At the r²SCAN level, BaCaMg2Ge2 (P-3m1) shows a mean atomic volume of 26.5 A^3/atom. At the r2SCAN+rVV10 level, C22H24N2O8 (P-1) shows a modulus of elasticity in shear of 6.6 GPa, a Young's modulus of elasticity of 17.3 GPa, a Poisson's ratio (μ) of 0.32, a volumetric mass density of 1.48 g/cm^3, a bulk modulus B of 12.1 GPa and a universal anisotropy of 17. At the r2SCAN+U level, Ac2ZnCoO6 (R-3) shows a Vzz(Zn) of 0.161 ×10²¹ V/m², a Zn quadrupolar asymmetry parameter ηQ of 0.33, a magnitude of the Zn quadrupole coupling constant of 0.476 MHz, a maximum zinc nuclear quadrupole resonance (NQR) frequency of 0.140 MHz, a Vzz(Co) of 14.2 ×10²¹ V/m² and a Co quadrupolar asymmetry parameter ηQ of 0.02. According to r²SCAN, TiV3Pd12 (P4/mmm) has a Ti 3d orbital occupancy per atom of 2.6, a Ti 3d-band center vs. EF (occupied states) of -2.73 eV, a V 3d orbital occupancy per atom of 3.6, a V 3d-band center vs. EF (occupied states) of -1.93 eV, a Pd 4d orbital occupancy per atom of 9.3 and a Pd 4d-band center vs. EF (occupied states) of -3.17 eV. According to HSE, CsLi2BrCl2 (Cmcm) has a calculated Eg (direct) of 6.42 eV and a calculated band-gap energy (incl. SOC) of 6.36 eV. According to r2SCAN + spin-orbit coupling, CsTlCO3 (C2/m) has a spin-orbit-induced spin splitting in the valence band of 0.00 meV, a spin-splitting parameter α of the valence band of 0.00 eV Å, a conduction band spin-splitting energy of 0.00 meV and a conduction-band spin-splitting coefficient α of 0.00 eV Å. According to r2SCAN+rVV10, KPbBiSe3 (P21/m) has a K 3p orbital occupancy per atom of 6.0, a DOS-weighted average of E − E_VBM over occupied K 3p states of -13.42 eV, a Pb 6s orbital occupancy per atom of 1.9, a DOS-weighted average of E − E_VBM over occupied Pb 6s states of -6.95 eV, a Pb 6p orbital occupancy per atom of 1.6 and a Bi 6s orbital occupancy per atom of 2.0. According to r2SCAN+rVV10 shifted to the HSE06 gap, C11H13NO3S (P-1) has a refractive index at 589 nm in a direction 29° from the b axis of 1.54, a refractive index at 589 nm in a direction 33° from the a axis of 1.84 and a 589 nm refractive index for polarization 16° off the c-axis of 1.93. At the r²SCAN level, Ag4GeP10 (R3m) shows an elastic modulus c11 of 126 GPa, an elastic modulus c12 of 51.7 GPa, an elastic modulus c13 of 33.0 GPa, an elastic modulus c33 of 132 GPa, an elastic modulus c44 of 30.6 GPa and an elastic modulus c14 of 12.3 GPa. At the HSE level, Sr3Co2AmO8 (P1) (remark: In HSE06's run a moment on Co fell from 1.51 to 0.12 μB. In many like cases that we examined, a state that kept its moment lay lower in HSE06, so this gap may be a higher state's, and far off) shows a calculated Eg (direct) of 1.90 eV. According to r2SCAN+rVV10, CsNpGe2Br8 (R-3) has a valence-band effective DOS at room temperature of 4.7e+20 per cm³, a VB1–VB2 splitting in the spin channel of the VBM of 0.07 eV and an absolute VBM↑–VBM↓ separation of 1.27 eV. At the r²SCAN level, K4MgPu3O12 (Im-3m) shows an electron effective mass m* of 3.30 m₀.